Crystal & Space group & System & Functional & Substitution energy [eV] \\
\hline
rhombohedral ordered Ga$_{1.25}$Al$_{0.75}$NP & R3m & As at the N position (site 2 of 4), 1 in 12 & PET-OMat-S+D3(BJ) (machine-learned potential) & 0.5 \\